Computed values

1. low-density a-InGaZnO4 model with ρ = 5.53 g·cm⁻³, O atom (bonded to 1 In, 1 Ga and 2 Zn; 2.58 Å from the defect) at an O vacancy holding one H (charge +1; as H on metal; the missing O was bonded to 3 In and 1 Zn; nearest metals In at 1.8 Å, In at 2.5 Å, In at 2.8 Å, In at 2.9 Å and Zn at 3.0 Å): r²SCAN (remark: not checked against measurements; a learned potential made the glass; without the cell's charged background, about 0.2 eV higher per unit of positive charge; with the core hole its sign may differ) initial-state O 1s binding energy relative to the average for oxygen in the defect-free film 0.11 eV, initial-state oxygen 1s core-electron binding energy minus that of the same atom without the defect 0.10 eV